Compound  Symmetry  Method  Result
Al3 B6 Ni20  Fm-3m, no. 225  r2SCAN  width of the hyperbolic range of photon energy 0.00 eV; chroma C* 9; lightness L* 78; redness a* 0.00; yellowness b* 9; least plasma energy over polarisations 2.97 eV
Mg1 Te5 Zn4  P3m1, no. 156  strained cells' levels (r²SCAN, without spin-orbit coupling)  electrons' deformation potential 5.6 eV